At the PBEsol level, the point defect V(Ta)^0 in ZrTaN2 in #187 (36-atom cell) shows a N(E) within ~0.4 eV of EF of 0.352 states/eV per atom.